Formula  System  Functional  Remark  Result
In-Ga-Zn oxide (amorphous, 1:4:1 metal atomic ratio)  O atom (bonded to 2 Ga and 1 Zn at 1.81 to 1.95 Å), undefected host, quenched structure no. 6  r2SCAN with semicore states  such values missed their lab check; a learned potential made the glass  ¹⁷O QCC (C_Q) 4.99 MHz
the reaction (CH3)2NNH2* → CH3N(CH2)NH2* + H* on Rh(111) precovered with 1.9 (MeCp) per nm²  1.57 nm² cell  harmonic transition-state theory on optB88-vdW//rev-vdW-DF2  the same calculation in rev-vdW-DF2 missed its lab check on clean surfaces' barriers; may be too fast, as any rise to the separated fragments isn't counted  log10(k_1/s⁻¹), forward step, T = 200 °C 5.2; log10(k_1/s⁻¹), forward step, T = 300 °C 6.5; log10(k_1/s⁻¹), forward step, T = 400 °C 7.4